DFT results

FeMnO₃ (R3̄) by r2SCAN+U -> largest atomic moment 3.85 μB, magnetisation 0.23 T, size of the spin polarisation at Fermi level 100 %, lead of parallel spins over the best other order -202 meV per magnetic atom
RhO₂H (Pnnm) by r2SCAN -> net moment 0.00 μB per atom
MgNi6Si6 (P6/mmm) by r2SCAN -> density 5.84 g/cm³, energy above competing phases 65 meV/atom, cohesive energy 4.83 eV/atom, states at Fermi level 0.36 per eV per atom
Zn₂Mn₂KAs₃ (P4mm) by r2SCAN -> density 4.77 g/cm³, energy above competing phases -2 meV/atom, cohesive energy 2.84 eV/atom
AlAgTe₂ (P4̄m2) by r2SCAN -> energy of formation -0.41 eV per atom
Ni₇MgCa₂B₂ (R3m) by r2SCAN -> energy of formation -0.08 eV per atom
CuI₂O₆ (P2₁/m) by r2SCAN+rVV10 (remark: the magnetic order is undecided) -> net moment 0.11 μB per atom
RhRuLa₂Ge₂ (P4̄m2) by r2SCAN -> net moment 0.00 μB per atom
OsMn₂NiO₆ (P1) by r2SCAN+U -> density 7.11 g/cm³
NiYbO₃ (P2₁/c) by r2SCAN+U -> largest atomic moment 1.45 μB, magnetisation 0.00 T, lead of parallel spins over the best other order -7 meV per magnetic atom
Ti₂MgO₄ (P4̄m2) by PBE -> bulk modulus 168 GPa
V₃Pb₂O₉ (P1) by r2SCAN+U (remark: the magnetic order is undecided) -> largest atomic moment 0.72 μB, magnetisation 0.06 T, lead of parallel spins over the best other order 0.0 meV per magnetic atom